Computed values

(010)-oriented monoclinic WNiO4 surface by HSE06, as a correction to r2SCAN+rVV10 → IP (HSE06) 7.45 eV, E_vac − E_CBM (HSE06, most stable face) 3.53 eV
Pd15Zr3Si2 (P4/mmm, no. 123) by r²SCAN → E_form -0.68 eV atom⁻¹
Bi3BaK2O9 (P-3m1, no. 164) by r²SCAN → shear elastic modulus 80 GPa, tensile modulus 197 GPa
(100)-oriented ScBiO4 surface (I41md, no. 109) by band alignment in G0W0 (on r2SCAN's bands) → G₀W₀ ionisation potential (IP) 8.74 eV, EA (G0W0, most stable surface) 7.20 eV
Sc2BaTe4 (Pnma, no. 62), point defect Mg_Sc by a hydrogen-like model (on r2SCAN+rVV10's band mass) (remark: a hydrogen-like estimate) → deepest defect energy level (above the VBM or below the CBM, whichever is closer) 0.02 eV, acceptor level above the VBM 0.02 eV
SnZnSbP (Cc, no. 9) by HSE → calculated direct gap Eg^dir 0.86 eV, calculated band-gap energy (incl. SOC) 0.79 eV
SnLaO (P4/nmm, no. 129) by rev-vdW-DF2 → E_form -2.30 eV atom⁻¹
Pd3PtSe4 (P42/m) by r²SCAN → K0 105 GPa
(110)-oriented Co7Fe surface (Im-3m, no. 229) by r²SCAN → surface energy per unit area 2.48 J/m^2
CaGe2O5 (Pbam) by r²SCAN → depth of the in-gap state of the self-trapped hole 2.22 eV, EST (hole) 0.871 eV
ScAgSe2 (P-3m1, no. 164) by HSE → calculated bandgap energy 1.44 eV
BiKP2S6 (P21, no. 4) by r2SCAN+rVV10 → K0 23 GPa